the reaction Al(N(CH3)2)I2* → Al(N(CH3)2)I* + I* on Al-terminated D023-ZrAl3(110) was studied in RPBE//rev-vdW-DF2 (remark: this method puts whole depositions too far uphill), where its reaction energy (each species adsorbed separately) equals -0.41 eV. Within DFT-r2SCAN, a Zn atom (bonded to 4 O; 3.88 Å from the defect) at an O vacancy holding one H (charge +1; as H on metal; the missing O was bonded to 1 Ga and 2 Zn; nearest metals Ga at 1.7 Å, Zn at 1.9 Å, Zn at 2.1 Å, Ga at 3.2 Å and Zn at 3.2 Å) in amorphous Ga-Zn oxide (Ga:Zn = 1:5) (remark: such values missed their lab check; a learned potential made the glass; the sign means little, as η is near 1) is found to have a quadrupole coupling C_Q of ⁶⁷Zn of 18.0 MHz and a field-gradient asymmetry η of 0.92. The carbon-tantalum pair (C_{O}–Ta_{Zr}) in baddeleyite (zirconium(IV) oxide) (charge 0, spin 1/2, on the O site with 4 Zr at a mean 2.21 Å, about C1 symmetry, nucleus: Zr with 6 O at 2.04 to 2.29 Å and 1 C at 2.35 Å, 2.35 Å from the atom with the most spin) was studied in r²SCAN on HSE06 geometries (remark: not checked against measurements; this charge is never the stable one), where its quadrupole coupling eQVzz/h of ⁹¹Zr equals -20.0 MHz. Within ωB97M-V/SMD//B3LYP-D4, the aqueous cleavage of the Ti-O bond of Ti(OH)2F-OTi(OH)3 (a cluster model of TiO2) by HF (3 further explicit waters, etchant at 1 mol/L, an alternative to the lowest path found, a path on which the metal first binds the new group) (remark: this method missed its lab check; the metal has fewer neighbors than in many solids, so may react far more easily than its film; the metal may hold too few waters; ωB97M-V's barriers on metals are below measured ones; forms with a further bridge, which can be much lower, were left out) is found to have a Gibbs energy barrier at 25 °C (largest rise from the reactants or any minimum reached first) of 49.3 kJ/mol.